r²SCAN gives cubic Sc6Zn2CO (Fm-3m, cubic) (remark: doubtful: the cell and its end members may not have kept one structure) an energy of mixing from Sc3ZnO and Sc3ZnC in the Pm-3m structure of -47.16 meV/atom.